| compound | symmetry | theory | remark | heat of formation [eV per atom] |
|---|---|---|---|---|
| Ir2BC3 | Fmm2 | r2SCAN | doubtful: the cell isn't fully relaxed | 0.3 |
| SrCu2GeS4 | I-42m, No. 121 | SevenNet-l3i5 (machine-learned potential) | - | -0.8 |
| Ba2Lu2O5 | P4/mmm, No. 123 | PBEsol | - | -3.1 |
| NaLi2AgI4 | Ama2, No. 40 | r2SCAN | - | -1.2 |
| In6AlAs6P | R3m, No. 160 | PBEsol+D3(BJ) | doubtful: it includes the strain energy of another functional's geometry | -0.2 |
| PtFeCo6 | Cmmm, No. 65 | r2SCAN | - | 0.0 |
| ordered Rb0.8Cs0.2H | R-3m, No. 166 | PET-MAD-S 1.6 (machine-learned potential) | - | -0.2 |
| Mo2Mn2FeCoGa2 | P-4m2 | r2SCAN | doubtful: it includes the strain energy of another functional's geometry | 0.1 |